Calculated properties

crystal  case  theory  N 2p AO contribution to the excess-electron MO (rearranged anion) [%]  C 2p AO contribution to the excess-electron MO (rearranged anion) [%]  Cu 4s AO contribution to the excess-electron MO (rearranged anion) [%]  C 2s AO contribution to the excess-electron MO (rearranged anion) [%]  contribution from outside the free atoms' occupied shells to the added electron's orbital in the rearranged anion [%]  √⟨r²⟩ for the orbital holding the added electron in the rearranged anion [angstrom]
gaseous Cu(acac)(NCMe)  name: (acetonitrile)(acetylacetonato)copper  ωB97M-V//ωB97X-D3(BJ)  50  17  15  6  4  1.8